Computed values

HSE06@PBE predicts that quartz-type germania has a theoretical band gap of 5.0 eV. Experiment gives GeO2 (P3121) a band gap of 6.6 eV (hexagonal, quartz type). DFT (PBE) gives iridium monosilicide (P2_13) a density ρ of 13.48 g/cc, a mean nearest-neighbour (NN) spacing of 2.486 Å, an a of 4.770 Å and a mean bond length between the Ir site and its 13 nearest neighbours of 2.748 Å. Experimentally, IrSi (Pnma) has a density of 13.1 g/cm³. DFT (PBEsol) predicts that PbSn4Se5 (I4/mmm) has an a of 4.226 Å, a lattice parameter c of 29.90 Å, a density ρ of 6.697 g/cc, a mean nearest-neighbour (NN) spacing of 2.964 Å, a d_min(Se–first shell) of 2.949 Å and a longest Se bond length in the first coordination shell of 3.048 Å. r2SCAN meta-GGA predicts that Cd2ZnTe3 (Imm2) (-3% biaxial strain in the (010) plane) has a strain energy of 14.41 meV atom⁻¹ and an average of the two in-plane principal stresses (tension taken as positive) of -2.280 GPa. r2SCAN meta-GGA gives PZT 50/50 (P4/mmm) a theoretical band gap of 2.0 eV. r2SCAN meta-GGA predicts that CoIr3 (Pmmm) has a D(E) averaged from about 0.2 eV below to about 0.2 eV above EF of 0.914 states/eV per atom, a spin polarisation in the vicinity of the Fermi level of -9.61 % and a maximum site-projected spin moment of 1.789 Bohr magnetons. DFT (PBEsol) predicts that Na2CuCl3 (P-3m1) has a conduction-band effective mass of 0.36 mₑ. DFT-LDA predicts that Cd3BiNAs2 (P-6m2) has a V/N of 25 Å³ per atom.